Calculated properties

Q: What does r²SCAN on HSE06 geometries give for a C substitutional on N adjacent to a C substitutional on N in zinc blende boron nitride (charge -1, spin 1/2, about C2v symmetry, nucleus: B with 2 N at 1.55 Å and 2 C at 1.62 Å, 1.62 Å from the atom with the most spin)?
A: The ¹¹B nuclear quadrupole coupling eQV_zz/h is -0.62 MHz and the ∫(ρ↑ − ρ↓) dV over the atom's Voronoi cell is 0.118 electrons.